Simulation summary

formula, symmetry, case, method, result
rhombohedral LaYSbBi, R3m, uniaxial strain ε = -2% along [11-20], HSE06, "density of states within about 0.2 eV of the Fermi level 0.100 states/eV per atom; energy relative to the unstrained cell 3.053 meV/atom; uniaxial stress, positive in tension -1.432 GPa"
monoclinic GeTi3O8, P2/m, -, GLLB-SC, mean electron effective mass 0.92 electron masses
orthorhombic Mg4SSe3, Pmm2, -, r2SCAN, formation energy -1.5 eV per atom
tetragonal YRu2GeSi, I4mm, -, SevenNet-0 (machine-learned potential), formation energy -0.8 eV per atom